Calculated properties

InGaS₃ [P6₁, hexagonal] by r²SCAN -> E_form -0.80 eV per atom